We ran rev-vdW-DF2 on the reaction CHCCH* → CHC* + CH* on Rh(111) (remark: not checked against measurements) and found that its energy change of the surface reaction, each species adsorbed on its own is -0.03 eV.

When the reaction O-H* + SiH3(nBu) → O-SiH2(nBu)* + H2 (SiH3(nBu) = butylsilane) on methyl-terminated amorphous SiO₂ with residual OH (2.8 Si-CH₃ and 1.4 OH per nm²), a model of SiOCH (1.45 nm² supercell) is calculated with optB88-vdW//r2SCAN+rVV10 (remark: not checked against measurements; one patch of a glass that a learned potential made; the slab may have a lower form), the energy change of reaction from isolated reactants to adsorbed products is -1.60 eV, the reaction energy from the separated reactants to the separated products is -1.52 eV and the gaseous product desorption energy is 0.08 eV.

When HN(CH₃)₂* dissociation to N(CH₃)₂* + H* at the (0001) surface of ruthenium is calculated with rev-vdW-DF2 (remark: not checked against measurements), the energy change of the surface reaction, each species adsorbed on its own is -0.22 eV.

We ran optB88-vdW//rev-vdW-DF2 on splitting of CHNH* into co-products CH* and NH* on the (111) face of platinum (remark: not checked against measurements) and found that its energy change of the surface reaction, each species adsorbed on its own is -0.24 eV.

We ran rev-vdW-DF2//r2SCAN+rVV10 on the ligand transfer F* + Al(CH3)3 → CH3* + AlF(CH3)2, which hands CH3 to a top Ga atom (originally bonded to 3 F and 2 O; already with 2 CH3 in place of as many F; already 2.8 Å from its original site) on fluorinated β-Ga₂O₃(010) with 11.6 F/nm² (1.37 nm² surface cell) (remark: not checked against measurements; a surface atom is also pulled from its site; other bonds change too; the surface is metastable, as it has a lower form) and found that its reaction energy from the separated reactants to the separated products is -0.35 eV and its energy change on desorption of the gaseous product is 0.90 eV.

We ran rev-vdW-DF2 on H transfer from HCOOH* to Me-amd* to form HMe-amd* and HCOO* on Ni(111) (HMe-amd: N,N'-dimethylacetamidine, Me-amd: N,N'-dimethylacetamidinate) (remark: not checked against measurements) and found that its energy change of the surface reaction, each species adsorbed on its own is -0.43 eV.

When the reaction CH3NHCH* → CH3NHC* + H* on W(110) is calculated with rev-vdW-DF2 (remark: not checked against measurements), the energy change of the surface reaction, each species adsorbed on its own is -0.61 eV.

When the reaction Si-O + NH3 → Si-NH2 + H-O of one molecule with one Si-O bond in OSG (SiCOH) with two methyl groups per three Si atoms (modeled as Si₂₇C₁₈O₄₅H₅₄) (single 1.63 Å bond picked for low TS energy, attacked Si 4-fold coordinated by O, leaving O 2-fold coordinated by Si, bond angle at that O 126°) is calculated with r2SCAN on r2SCAN+rVV10 geometries (remark: the same calculation in r2SCAN+rVV10 missed its lab check on reaction energies; the glass is a bond-switching model), the energy of the product minus that of the free molecule plus the empty glass is 0.25 eV.

We ran RPBE//rev-vdW-DF2 on the reaction cyclo[CH2CH2CH2CH2CH2CH]* → cyclo[CH2CH2CH2CH2CHCH]* + H* on Si-terminated C54-TiSi2(111) (remark: not checked against measurements) and found that its energy change of the surface reaction, each species adsorbed on its own is 0.62 eV.

We ran r2SCAN+rVV10//rev-vdW-DF2 on the elementary step *SiH₂Cl₂ → *SiH₂Cl + *Cl over Sc/Si-terminated ScSi(010) (lattice parameters ordered c < a < b) (remark: not checked against measurements; the program warned about an electronic state) and found that its energy change of the surface reaction, each species adsorbed on its own is -0.84 eV.

We ran optB88-vdW//r2SCAN+rVV10 on the reaction InCp → C5H4In* + H* (by C-H scission, with the H going to the surface's N; InCp = (cyclopentadienyl)indium) on bare TiN(100) (1.16 nm² cell) (remark: not checked against measurements; its electronic state is in doubt) and found that its energy change of reaction from isolated reactants to adsorbed products is 0.33 eV.

We ran r2SCAN+rVV10//rev-vdW-DF2 on the reaction Ti(N(CH3)2)2Cl* → Ti(N(CH3)2)Cl* + N(CH3)2* on Al-terminated γ-TiAl(110) (remark: this method puts whole depositions too far uphill; the energy of spin polarization is rev-vdW-DF2's; the slab's lower magnetic state isn't used) and found that its energy change of the surface reaction, each species adsorbed on its own is 0.32 eV.

When the reaction cyclo[CH(Si)CHCHCHCH]* → (Cp)* + Si* on Si-terminated MnP-type RhSi(011) (axes b < a < c) is calculated with optB88-vdW//rev-vdW-DF2 (remark: not checked against measurements), the energy change of the surface reaction, each species adsorbed on its own is -0.09 eV.

We ran r2SCAN+rVV10 on the reaction O-H* + O-WCl4* → (O)2WCl3* + HCl (later ligand exchange; following O-H* + WCl5 → O-WCl4* + HCl; the grafted W is bonded to one O of the surface) on hydroxylated α-Al₂O₃(0001) with 15.3 bridging OH/nm² (1.37 nm² surface cell) (remark: not checked against measurements) and found that its net reaction energy to the desorbed, separated products is 0.54 eV, its best-site reaction energy, products separated is 0.38 eV, its energy of reaction to the adsorbed products (desorption not included) is 0.09 eV and its ΔE_des of the gaseous product is 0.46 eV.

When *C₂H₄ → *CH₂CH + *H on Ir(111) predosed with carbon to 3.9 atoms nm⁻² (surface cell area 1.03 nm²) is calculated with rev-vdW-DF2 (remark: not checked against measurements; the layer rearranges into a lower form than its reference; the search may have missed a lower arrangement of the layer), the energy change of the surface reaction, each species adsorbed on its own is 0.07 eV.

We ran RPBE//rev-vdW-DF2 on the reaction W(C6H6)* → W* + C6H6* on Si-terminated tetragonal WSi2(112) (remark: this method puts whole depositions too far uphill) and found that its energy change of the surface reaction, each species adsorbed on its own is 1.73 eV.